Computed values

At the r²SCAN with HSE06's shift level, melt-quenched amorphous Sb0.05Te0.59Se0.36 (remark: a learned potential made the glass) shows a refractive index at 1550 nm of 4.373.
At the r²SCAN+D3 level, melt-quenched amorphous Ga0.15Ge0.4S0.45 (remark: a learned potential made the glass) shows a formation energy of -0.277 eV/atom.
According to r²SCAN+D3, melt-quenched amorphous Ga0.1Ge0.115As0.24Se0.196S0.349 (remark: a learned potential made the glass) has a formation energy of -0.238 eV/atom.
At the r²SCAN+D3 level, amorphous As42Te47.6Se10.4 (remark: a learned potential made the glass) shows a formation energy of 0.0878 eV/atom.
At the r2SCAN meta-GGA level, melt-quenched amorphous Si0.57B0.43O1.78 (remark: a learned potential made the glass) shows a static dielectric constant of 3.62.
At the r²SCAN+rVV10 level, amorphous C95B5 at 3.330 g/cm³ (remark: a learned potential made the glass) shows a Young's modulus of 875 GPa, a mean coordination of 3.92, a mean bond length of 1.533 Å, a formation energy of 0.569 eV/atom and a pressure of 17 GPa.
At the a learned potential level, amorphous As24Ge11.5S41.3Se23.2 shows a density of 3.253 g/cm³, a number density of 33.83 atoms/nm³ and a mean coordination of 2.476.
At the r²SCAN with HSE06's shift level, amorphous Ge15Te51Se34 (remark: a learned potential made the glass) shows a refractive index at 1550 nm of 3.538.
According to r²SCAN+rVV10, melt-quenched amorphous P–Se (10 at.% P and 90 at.% Se) (remark: a learned potential made the glass) has a density of 4.033 g/cm³, a Young's modulus of 12.4 GPa, a mean coordination of 2.10, a mean bond length of 2.336 Å and a formation energy of 0.0803 eV/atom.
According to HSE06 hybrid DFT, melt-quenched amorphous Ge0.115As0.24Sb0.11Se0.535 (remark: a learned potential made the glass) has a computed gap without tail states of 2.07 eV.
According to r²SCAN+rVV10, melt-quenched amorphous Hf0.56Ti0.33La0.11O1.94 (remark: a learned potential made the glass) has a density of 7.372 g/cm³, a Young's modulus of 130 GPa, a mean coordination of the cations of 6.27, a mean bond length of 2.120 Å and a formation energy of -3.62 eV/atom.
According to r²SCAN with HSE06's shift, amorphous 87SiO2-8.5B2O3-4.5Y2O3 (mol%) (remark: a learned potential made the glass) has a computed Tauc gap of 6.88 eV and a refractive index at 633 nm of 1.508.
According to r2SCAN meta-GGA, melt-quenched amorphous Ge0.07Sb0.35Se0.08S0.5 (remark: a learned potential made the glass) has a static dielectric constant of 18.4.
According to r2SCAN meta-GGA, melt-quenched amorphous Zn0.65Ga0.35O1.18 (remark: a learned potential made the glass) has a static dielectric constant of 12.5.
According to r²SCAN with HSE06's shift, amorphous Hf84Lu16 oxynitride with 25% N (remark: a learned potential made the glass) has a computed Tauc gap of 3.73 eV and a refractive index at 633 nm of 2.284.
According to r2SCAN meta-GGA, melt-quenched amorphous silicon zirconium oxynitride (Zr/(Si+Zr) = 0.25, N/(N+O) = 0.25) (remark: a learned potential made the glass) has a static dielectric constant of 7.61.
According to r²SCAN with HSE06's shift, amorphous Sb33Ge7S50Se10 (remark: a learned potential made the glass) has a refractive index at 1550 nm of 2.767.
According to r²SCAN with HSE06's shift, melt-quenched amorphous Ge–Sb–Se (20 at.% Ge, 50 at.% Sb and 30 at.% Se) (remark: a learned potential made the glass; this method failed a lab check: Tauc gap, between like materials) has a computed Tauc gap of 0.285 eV.
At the r²SCAN with HSE06's shift level, melt-quenched amorphous silicon aluminum yttrium oxynitride (Al/(Si+Al+Y) = 0.34, Y/(Si+Al+Y) = 0.13, N/(N+O) = 0.4) (remark: a learned potential made the glass) shows a computed Tauc gap of 4.88 eV and a refractive index at 633 nm of 1.841.
According to r2SCAN meta-GGA, melt-quenched amorphous In0.2As0.12Te0.68 (remark: a learned potential made the glass) has a static dielectric constant of 31.0.
At the r²SCAN+rVV10 level, melt-quenched amorphous Si0.7P0.3O2.15 (remark: a learned potential made the glass) shows a density of 2.387 g/cm³, a Young's modulus of 65.6 GPa, a mean coordination of the cations of 4.05, a mean bond length of 1.601 Å and a formation energy of -2.72 eV/atom.
At the r²SCAN with HSE06's shift level, melt-quenched amorphous Ti0.74Nb0.2Ta0.06O2.13 (remark: a learned potential made the glass) shows a computed Tauc gap of 4.02 eV and a refractive index at 633 nm of 2.395.
According to r²SCAN with HSE06's shift, melt-quenched amorphous B0.7Na0.3O1.2 (remark: a learned potential made the glass) has a computed Tauc gap of 6.79 eV and a refractive index at 633 nm of 1.502.
According to r²SCAN+rVV10, melt-quenched amorphous Ge0.21Te0.7Se0.09 (remark: a learned potential made the glass) has a density of 5.331 g/cm³, a Young's modulus of 19.4 GPa, a mean coordination of 2.50, a mean bond length of 2.667 Å and a formation energy of 0.0423 eV/atom.